Computed values

According to hybrid DFT (HSE06), MgPZr₃ [Pm3̄m] has an electronic density of states near the Fermi level (within about 0.2 eV) of 0.535 states/eV per atom, a shear modulus (VRH average) of 59.81 GPa, an aggregate Young's modulus Y (VRH) of 150.3 GPa, an elastic modulus C11 of 252.8 GPa, an elastic modulus C12 of 27.76 GPa and an elastic modulus C44 of 38.07 GPa.
At the AM05 level, L12 Pd₃Ti [Pm3̄m] (biaxial ε∥ = +0.75%, (111) plane) (remark: doubtful: the average over energy may be far from the value at the Fermi level itself, and can even change the other way) shows an electronic density of states near the Fermi level (within about 0.2 eV) of 0.625 states/eV per atom.
At the DFT (PBEsol) level, C₄SiTaTi₂ [P3m1] (pressurized to 4.5 GPa) shows an electronic density of states near the Fermi level (within about 0.2 eV) of 0.468 states/eV per atom.
At the SOGGA level, Ti3B4 [Immm] shows an electronic density of states near the Fermi level (within about 0.2 eV) of 0.342 states/eV per atom.
At the hybrid DFT (HSE06) level, AsCMoTi [P6̄m2] (keeping the TiNbCAs lattice) shows an electronic density of states near the Fermi level (within about 0.2 eV) of 0.338 states/eV per atom.
According to WC, Al₅Co₄Pt [P4/mmm] ([110]–[001] shear strain: +3.38%) has an electronic density of states near the Fermi level (within about 0.2 eV) of 0.345 states/eV per atom.
According to DFT (PBEsol), Fe5Ga [Cmmm] (+0.8% biaxial strain in the (001) plane) has an electronic density of states near the Fermi level (within about 0.2 eV) of 0.898 states/eV per atom, a spin polarization P close to the Fermi level of -12.32 %, a largest single-site spin moment (m_max) of 2.344 μB, an elastic strain energy of 0.760 meV atom⁻¹ and an average of the two in-plane principal stresses (tension taken as positive) of 1.106 GPa.
According to hybrid DFT (HSE06), Ga₂LaNiZn [I4̄m2] has an electronic density of states near the Fermi level (within about 0.2 eV) of 0.564 states/eV per atom.
According to hybrid DFT (HSE06), Ga₃In₂N₄Sb [Imm2] has an electronic density of states near the Fermi level (within about 0.2 eV) of 0.086 states/eV per atom.
At the hybrid DFT (HSE06) level, Ag₂GaSc [P4/mmm] (keeping the ScPd₂Ga lattice) (remark: doubtful: the k-mesh, or the interpolation on it, may be too coarse) shows an electronic density of states near the Fermi level (within about 0.2 eV) of 0.364 states/eV per atom and an average electron speed at the Fermi level of 5.878 10⁵ m/s.
At the r²SCAN+D3(BJ) level, AsAuTe [Cm] shows an electronic density of states near the Fermi level (within about 0.2 eV) of 0.311 states/eV per atom.
According to DFT (PBEsol), Au₄Ga₃ [I4/mmm] (keeping the Au₄Al₃ lattice) has an electronic density of states near the Fermi level (within about 0.2 eV) of 0.225 states/eV per atom.